Calculated properties

theta-Al₂O₃, vacancy–H complex (V_O–Hᵢ), charge 0, spin 1/2, on the O site with 3 Al at a mean 1.79 Å, about Cs symmetry, nucleus: H with 3 Al at 1.72 to 1.93 Å, part of the defect, 1.91 Å from the atom with the most spin / DD-PBE0 on HSE06 geometries (remark: this charge is never the stable one) / isotropic hyperfine constant a of the ¹H nucleus 141 MHz / axial component b of the ¹H hyperfine tensor (with A∥ = a + 2b) 18.6 MHz / atomic spin population (Voronoi partitioning) 0.194 electrons
ordered Hf₀.₅Zr₀.₅O₂ [Pc, monoclinic], Ti–H complex (Ti_Hf–Hᵢ), polar orthorhombic phase, Hf and Zr in alternate (001) planes, charge 0, spin 1/2, about C1 symmetry, nucleus: H with 1 O at 0.97 Å, 1 Ti at 2.30 Å and 1 Zr at 2.44 Å, part of the defect, 2.3 Å from the atom with the most spin / r2SCAN on HSE06 geometries / isotropic hyperfine constant a of the ¹H nucleus 4.45 MHz / axial component b of the ¹H hyperfine tensor (with A∥ = a + 2b) 6.62 MHz / atomic spin population (Voronoi partitioning) 0.011 electrons
cubic Y₂O₃ [Ia3̄, cubic], Al–H complex (Al_Y–Hᵢ), charge 0, spin 1/2, on the Y site with 6 O at a mean 2.28 Å, about C1 symmetry, nucleus: H with 1 O at 1.90 Å and 4 Y at 2.27 to 2.70 Å, part of the defect and with the most spin / PBEsol on HSE06 geometries (remark: this charge is never the stable one) / isotropic hyperfine constant a of the ¹H nucleus 817 MHz / axial component b of the ¹H hyperfine tensor (with A∥ = a + 2b) -1.59 MHz / atomic spin population (Voronoi partitioning) 0.487 electrons